Calculated properties

DFT (PBEsol) gives BaSrCrTaO6 [F-43m, #216] (at 6 GPa) (remark: not the ground state) a softest optical mode frequency at q = 0 (negative if unstable) of 68.07 cm-1.
hybrid DFT (HSE06) predicts that ScLaPt2Al2 [P-3m1, #164] (at 4 GPa) has a softest optical mode frequency at q = 0 (negative if unstable) of 74.69 cm-1.
DFT (r2SCAN) predicts that InGaPAs [Pm, #6] has a softest optical mode frequency at q = 0 (negative if unstable) of 50.49 cm-1.
DFT (LDA) predicts that LiPd2Sn [Fm-3m, #225] (on the lattice of ZrPd2Sn) has a softest optical mode frequency at q = 0 (negative if unstable) of 66.63 cm-1.
DFT (r2SCAN) predicts that InAl3P3Sb [P3m1, #156] (on the lattice of InGa3P3Sb) has a softest optical mode frequency at q = 0 (negative if unstable) of 50.46 cm-1.
DFT (PBEsol) predicts that CuPtF6 [R-3] (-1% uniaxial strain along [0001]) has a softest optical mode frequency at q = 0 (negative if unstable) of 122.3 cm-1.
DFT (r2SCAN) predicts that B2NP [P-4m2, #115] has a softest optical mode frequency at q = 0 (negative if unstable) of 269.8 cm-1, a lattice thermal conductivity (κxx + κyy + κzz)/3 at 300 K of 80.60 W/(m·K), a κph(300 K) perpendicular to the c axis of 88.13 W/(m·K), a c-axis component of the lattice thermal conductivity tensor at 300 K of 65.53 W/(m·K) and an isotopically pure lattice thermal conductivity κ_pure at 300 K, averaged over x, y and z of 84.97 W/(m·K).
DFT (r2SCAN) gives AgGaGeSeS3 [P1, #1] (on the lattice of NaGaGeSeS3) a softest optical mode frequency at q = 0 (negative if unstable) of 40.69 cm-1, a mean high-frequency relative permittivity of 5.867 and a long-wavelength refractive index n∞ averaged over polarisation directions of 2.422.
hybrid DFT (HSE06) gives Al2SbAs [P4/mmm, #123] (-1.2% uniaxial strain along [110]) (remark: doubtful) a softest optical mode frequency at q = 0 (negative if unstable) of -111.7 cm-1.
hybrid DFT (HSE06) predicts that T′-La2CuO4 [I4/mmm, #139] (-1.5% biaxial strain in the (100) plane) has a softest optical mode frequency at q = 0 (negative if unstable) of 126.3 cm-1.
DFT (PBEsol) gives MgZr2Zn [P4mm, #99] a softest optical mode frequency at q = 0 (negative if unstable) of 100.6 cm-1, an ab-plane electron-phonon resistivity at 300 K of 35.33 micro-ohm cm, a phonon-limited electrical resistivity ρc at 300 K of 81.64 micro-ohm cm, an electron-phonon coupling strength λ of 0.617 and a 300 K electron mean free path of 3.662 nm.
hybrid DFT (HSE06) gives Na3MnH6 [R-3, #148] a softest optical mode frequency at q = 0 (negative if unstable) of -156.1 cm-1.